Compound & Case & Theory & Remark & Log10 of the net rate per site in s⁻¹, ignoring competing reactions (250 °C) & Log10 of the net rate per site in s⁻¹, ignoring competing reactions (400 °C) & Log10 of the net rate per site in s⁻¹, ignoring competing reactions (550 °C) \\
\hline
amorphous SiO2 with 4.1 OH per nm² & reaction O-[C8H11O2Si]* + MoO2Cl2 → O-MoOCl2(O[C8H11O2Si])* at a full inhibitor layer of trimethoxy(phenyl)silane (bound by SiPh(OMe)3 + H* → SiC8H11O2* + CH4O; 2.1 per nm²), 1.45 nm² cell, gas at 10 Pa & transition-state theory on HSE06-D3(BJ)//r²SCAN+rVV10 & not checked against measurements; one patch of a glass that a learned potential made; the product can fall back, so it assumes a further step that takes 1 s; the slab has a lower form; with estimated vibrations & -8.2 & -8.6 & -9.5 \\